Calculated properties

lithium niobite (LiNbO2), point defect Sn_Nb, substitution level 1/8 by r²SCAN -> substitution energy 6.7 eV
CaPd12Sn3 in P4/mmm, Pb substituting for Sn (site 2 of 2), 1 in 6 by HSE06 -> substitution energy 0.8 eV
Hf2Sn2S7Se in P3m1, In substituting for Sn (next to 6 S), 1 in 6 by LDA (remark: doubtful: it includes the strain energy of another functional's geometry) -> substitution energy 0.8 eV
AgInS2 (silver indium disulfide) in Pmn21, point defect As_S (next to 1 Ag and 3 In), substitution level 1/16 by MACE-MPA-0 (machine-learned potential) -> substitution energy 0.5 eV
Co1 Cu1 Ni1 O4 in Imma, point defect Cl_O (next to 1 Co, 1 Cu and 2 Ni), substitution level 1/16 by r²SCAN (remark: doubtful: the reference from which the result counts may be unsound) -> substitution energy 1.6 eV
L21 MnRh2Al, point defect Cr_Mn, substitution level 1/8 by BEEF-vdW (remark: doubtful: it includes the strain energy of another functional's geometry) -> substitution energy 0.5 eV
Ba2 N3 P1 in P-1, point defect Pb_Ba (11-fold site), substitution level 1/12 by vdW-DF-cx (remark: doubtful: it includes the strain energy of another functional's geometry) -> substitution energy 2.9 eV
tetradymite-type Bi2Se2Te, point defect Zn_Bi, substitution level 1/14 by LDA (remark: doubtful: it includes the strain energy of another functional's geometry) -> substitution energy 0.3 eV
Ca2 Cu4 Mg1 Si3 in C222, point defect Ti_Ca, substitution level 1/6 by r2SCAN+SOC (remark: doubtful: it includes the strain energy of another functional's geometry) -> substitution energy 1.1 eV
In5AlP4As2 in Pm, Ge substituting for P (site 3 of 4), 1 in 16 by r2SCAN+D3(BJ)+SOC (remark: doubtful: it includes the strain energy of another functional's geometry) -> substitution energy 1.7 eV
Sn3Ge2 in C2, Sb substituting for Sn (site 1 of 6), 1 in 18 by vdW-DF3-opt1 (remark: doubtful: it includes the strain energy of another functional's geometry) -> substitution energy 0.3 eV
YInO3 (yttrium indate) in P63cm, point defect Si_In, substitution level 1/6 by r2SCAN+rVV10 -> substitution energy -1.5 eV
ordered Cd0.5Hg0.5Se in I-42d, point defect Br_Se, substitution level 1/16 by r2SCAN+SOC (remark: doubtful: it includes the strain energy of another functional's geometry) -> substitution energy 0.1 eV
In2Ga6As5Sb3 in P3m1, S substituting for As (site 3 of 5), 1 in 15 by r²SCAN -> substitution energy 0.4 eV
ordered YTe0.5Se0.5 in P63/mmc, point defect I_Se, substitution level 1/8 by r²SCAN -> substitution energy 2.8 eV
Ga1 In3 N6 Sc2 in Cm, point defect P_N (site 6 of 6), substitution level 1/24 by r2SCAN+rVV10 -> substitution energy 3.2 eV
Ag7Al in Fm-3m, Ge substituting for Al, 1 in 4 by PET-MAD-S 1.6 (machine-learned potential) -> substitution energy 0.6 eV
Y2ScInN4 in C2/m, Mg substituting for In, 1 in 4 by PET-MAD-S 1.6+D3(BJ) (machine-learned potential) -> substitution energy -1.3 eV
AuAg3In2 in P3m1, Cd substituting for Ag (site 4 of 6), 1 in 24 by HSE06 -> substitution energy -0.1 eV
As2Se3 (diarsenic triselenide) in C2/m, point defect Ga_As (3-fold site), substitution level 1/12 by rVV10 -> substitution energy -0.5 eV
Ga3Al3P5Sb in P3m1, Si substituting for Al (site 1 of 3), 1 in 9 by PBEsol -> substitution energy 1.7 eV
Cl6 Rb2 Se1 in Fm-3m, point defect W_Se, substitution level 1/4 by PBEsol -> substitution energy -1.9 eV
F1 In1 Mo1 O4 in C2/m, point defect P_O (site 3 of 3), substitution level 1/16 by LDA (remark: doubtful: it includes the strain energy of another functional's geometry) -> substitution energy 5.4 eV
yavapaiite-type BaZrP2O8, point defect Cl_O (site 2 of 3), substitution level 1/32 by MS-PBEl (remark: doubtful: it includes the strain energy of another functional's geometry) -> substitution energy 4.5 eV